Q: What does r2SCAN give for orthorhombic Fe5CoPt4 (Pmmm)?
A: The formation energy per atom is -0.3 eV atom⁻¹.

Task: estimate the r2SCAN result for 12H-Na2Ba6Cr2Ru2O17.
Answer: formation energy per atom -2.4 eV atom⁻¹